{"formula": "amorphous InGaZnO4 (cooled at 3 K/ps)", "case": "Zn atom (bonded to 4 O; 3.88 Å from the defect) at an O vacancy holding two H (charge 0; as two H on metals; the missing O was bonded to 3 Ga; nearest metals Ga at 1.6 Å, Ga at 2.1 Å, Ga at 2.8 Å, Ga at 2.9 Å and Zn at 3.3 Å)", "xc": "r²SCAN", "remark": "not checked against measurements; a learned potential made the glass; includes a lasting rearrangement of the glass; with the core hole its sign may differ", "initial-state Zn 1s binding-energy shift (relative to its element's mean in the defect-free film) [eV]": 0.08, "initial-state Zn 1s binding-energy shift (relative to the same atom without the defect) [eV]": -0.14}